compound & system & theory & remark & Pt–C distance in the transition state, breaking bond [angstrom] & length of the forming C-H bond in the transition state [angstrom] & TS imaginary mode frequency with a frozen slab (absolute value) [1/cm] & q$_{Bader}$(ads) at the TS [e] & zero-point energy correction to the forward activation energy [eV] \\
\hline
the reaction Pt(MeCp)(CH3)3* + H* → Pt(CH3)3* + MeCpH* on Si-terminated PtSi(011) (axes b < a < c) & MeCpH: 1-methylcyclopentadiene & rev-vdW-DF2 & the saddle is only one stage's, and another may be higher; a much lower path may exist; DFT didn't follow the whole path & 2.24 & 1.70 & 549 & -0.62 & -0.07 \\